DFT results

At the PBEsol level, tetragonal cadmium zinc oxide (Cd3Zn2O5) in I4/mmm shows a density ρ of 7.736 g/cm^3, an average nearest-neighbour interatomic distance of 2.122 Å, a cell parameter a of 3.244 Å, a cell parameter along the c axis of 22.36 Å and an average nearest-neighbor distance at the 6-coordinate Cd site of 2.317 Å.